## reaction Ir(cod)(Cp)* + O* → Ir(cyclo[CCH2CH2CHCHCH2CH2CH])(Cp)* + OH* on Ir(211) precovered with 7.7 O per nm², 1.82 nm² cell, cod: 1,5-cyclooctadiene
optB88-vdW//rev-vdW-DF2 results
remark: the same calculation in rev-vdW-DF2 missed its lab check on clean surfaces' barriers; the clean surface was searched harder than the layer; it binds differently on the clean surface; the clean surface's cell may differ in width
transition-state energy relative to that on the clean surface, both referenced to the gas phase: 1.62 eV

## the reaction Ru(CH3)Cp(CO)2* + O* → Ru(CH2)Cp(CO)2* + OH* on Ru(0001) precovered with 10.1 O per nm², 1.59 nm² cell
r2SCAN+rVV10//rev-vdW-DF2 results
remark: the same calculation in rev-vdW-DF2 missed its lab check on clean surfaces' barriers; the barrier may be too high, as the path starts above the reactants' lowest state; the clean surface's cell may differ in width; it binds differently on the clean surface
transition-state energy relative to that on the clean surface, both referenced to the gas phase: 3.14 eV

## CH3CH(CH3)OH(ad) → CH3CH(CH3)O(ad) + H(ad) on Cp/Mo(110) (Cp precoverage 2.3 × 10¹⁴ cm⁻²), in-plane cell area 1.75 nm²
optB88-vdW//rev-vdW-DF2 results
remark: the same calculation in rev-vdW-DF2 missed its lab check on clean surfaces' barriers; the clean surface's cell may differ in width
transition-state energy relative to that on the clean surface, both referenced to the gas phase: 0.13 eV

## reaction SiH3CH3* → CH3* + SiH3* on Co/Si-terminated CoSi(100) precovered with 6.8 CH3 per nm², in-plane cell area 1.17 nm²
r2SCAN+rVV10//rev-vdW-DF2 results
remark: the same calculation in rev-vdW-DF2 missed its lab check on clean surfaces' barriers; the layer rearranges into a higher form than its reference, and a lower one may exist; the clean surface was searched harder than the layer; the slab's lower magnetic state isn't used; the clean surface's value is doubtful
transition-state energy relative to that on the clean surface, both referenced to the gas phase: 1.41 eV